First-principles data

With r2SCAN, we obtain for RbH₅P₂O₈ (rubidium pentahydrogen diphosphate) [C2/c, #15] an electron mass 6° off the [101] direction of 0.55 m0 and a me* perpendicular to that axis of 0.51 m0.
Calculations on K2ReI2Br4 [C2/m] with r²SCAN+rVV10 yield a b-axis electron effective mass of 2.2 m0, an effective mass of electrons at an angle of 3° to the crystallographic c axis of 2.5 m0 and an electron eff. mass (3° off the (100) normal) of 18 m0.
With r²SCAN+rVV10, we obtain for LiAgI₂ [P3m1, #156] a mn* parallel to the (001) plane of 0.26 m0 and a me*[001] of 0.29 m0.
Calculations on Fe₂V₂O₇ [C2/m, #12] with r²SCAN+U yield an electron mass 8° off the [10−1] direction of 2.5 m0, a b-axis electron effective mass of 6.6 m0 and an electron mass 7° off the [101] direction of 7.3 m0.